First-principles data

4H-silicon carbide, substitutional nitrogen on the carbon site complexed with interstitial oxygen, 4H polytype, charge +1, Cs symmetry, local vibrational mode: the 2nd highest of 2, in a phonon gap; r²SCAN (remark: its lab check passed, but had no case like this); ν_harm(¹⁵N) − ν_harm(¹⁴N) for isotopic substitution of the defect N -11.6 cm^-1